Crystal; Case; Method; Remark; Minimum B–F bond length [Å]; Length of the longest boron–fluorine bond [Å]; Length of the B-O bond to the substrate [Å]; Vertical distance above the highest heavy atom of the adsorbate-free surface [Å]
hydroxylated anatase TiO2(001), with 4.7 terminal OH per nm²; B atom (bonded to 3 F, and to O of the surface) of intact adsorbed BF3, coverage 0.78 per nm²; r2SCAN+rVV10; the real surface's full reconstruction is left out; 1.37; 1.40; 1.55; 1.4